First-principles data

| formula | method | work per unit area to separate the interface into two free surfaces [J/m^2] | minimum atom–atom distance between film and substrate [Å] | dipole potential step across the interface [eV] |
|---|---|---|---|---|
| rhombohedral ZnPdF6(0001)/orthorhombic RuP2(010) junction | r²SCAN+rVV10 | 3.09 | 1.55 | 3.01 |
| cubic CdTe(110)/rhombohedral KLaTe2(10-14) junction | r²SCAN+rVV10 | 0.44 | 2.92 | 0.94 |